Simulation summary

compound	symmetry	method	m_e* [m₀]
Hf2PtSe6	R-3	r2SCAN+D3(BJ)	0.65
CaSrS₂O₈	R-3, no. 148	WC	0.50